First-principles data

VSi2 in P6222, S trapped at a vacancy of Si, S next to 5 V and 7 Si, including the vacancy's formation, S taken from H2S with release of H2, removed Si referred to the pure element by r²SCAN+rVV10 on rescaled r²SCAN geometries (remark: not checked against measurements) -> solution energy E_sol excluding zero-point energy 0.84 eV, energy of dissolution (r2SCAN ZPVE included) 0.76 eV
niobium silicide NbSi2 in No. 180, Ni substituting for Nb (Ni_Nb), rich limits set by the pure elements or spontaneous vacancies, ignoring other compounds by optB86b-vdW on r²SCAN geometries (remark: not checked against measurements) -> Ni impurity formation energy in the Nb-rich limit, referenced to bulk Ni 2.32 eV, Ni impurity formation energy in the Si-rich limit, referenced to bulk Ni 0.72 eV
Mo3Si in Pm-3n, Ru on Mo's site by PBEsol on r²SCAN geometries (remark: not checked against measurements) -> Ru impurity formation energy, referenced to bulk Ru and bulk Mo 0.58 eV
Y2Si2O7 glass, one Ne atom, at one cell's lowest site, centred 2.5 Å from the nearest atom of the undisturbed glass, closest contact Ne to O 2.59 Å by r²SCAN on r²SCAN+rVV10 geometries (remark: not checked against measurements; a learned potential made the glass) -> solution energy (relative to the free gas, negative if bound) 0.13 eV
one Sr interstitial in phosphorus-doped silica glass with one P per eight Si, charge +2, Fermi level at mid-gap, mean over cells' lowest sites by r²SCAN (remark: not checked against measurements; the glass is a bond-switching model) -> incorporation energy with respect to bulk Sr -3.04 eV, incorporation energy relative to an isolated Sr atom -4.87 eV
an extra Co atom in amorphous LaAlO3, charge +1, Fermi level at mid-gap, mean over cells' lowest sites by HSE06 on r²SCAN geometries (remark: not checked against measurements; a learned potential made the glass) -> incorporation energy relative to an isolated Co atom -2.65 eV
RuTi in Pm-3m, interstitial O, most stable site, O next to 2 Ru and 4 Ti, O taken from H2O with release of H2 by PBEsol on rescaled r²SCAN geometries (remark: not checked against measurements) -> solution energy E_sol excluding zero-point energy 1.11 eV, energy of dissolution (r2SCAN ZPVE included) 0.90 eV
Pd_i in amorphous TaC, relaxed from the largest voids, mean over sites by PBEsol on r²SCAN geometries (remark: not checked against measurements; a learned potential made the glass; the glass settled further at some sites) -> incorporation energy with respect to bulk Pd -0.80 eV
Ti3SiC2 in No. 194, Ag substituting for Ti (Ag_Ti), the lowest of the inequivalent sites by optB86b-vdW on r²SCAN geometries (remark: not checked against measurements) -> Ag impurity formation energy, referenced to bulk Ag and bulk Ti 4.53 eV
titanium tantalum nitride TiTaN2 in No. 141, Si substituting for Ta (Si_Ta), an ordered alloy by RPBE on r²SCAN geometries (remark: not checked against measurements) -> Si impurity formation energy, referenced to bulk Si and bulk Ta 2.04 eV
W_i in amorphous HfAl2O5, charge +5, Fermi level at mid-gap, mean over cells' lowest sites by r²SCAN+rVV10 on r²SCAN geometries (remark: not checked against measurements; a learned potential made the glass) -> incorporation energy with respect to bulk W 3.15 eV, incorporation energy relative to an isolated W atom -5.20 eV
tantalum nitride TaN in No. 189, Ar at a vacancy trap on the Ta sublattice, the lowest of the inequivalent Ta sites, Ar next to 3 N and 1 Ta, including the vacancy's formation, Ar taken from Ar gas, removed Ta referred to the pure element by r²SCAN (remark: not checked against measurements) -> solution energy E_sol excluding zero-point energy 9.23 eV, ZPE-corrected solution energy 9.28 eV